Simulation summary

In the lab, MoS2 (hexagonal, P63/mmc) shows a linear thermal expansion coefficient of 5.84 10⁻⁶/K (polycrystal, 300 to 810 K, pellet, 95% dense).
Q: What does r2SCAN+rVV10 give for 3R-MoS$_2$?
A: The mean linear thermal expansion at 300 K is 7.5 ppm/K, the mean linear thermal expansion from 300 to 1000 K is 8.2 ppm/K, the fully quasi harmonic thermal expansion at 300 K is 7.9 ppm/K, the mean Gruneisen parameter at 300 K is 0.43, the thermal pressure at 300 K is 0.83 MPa/K and the zero point swelling is 0.42 % of volume.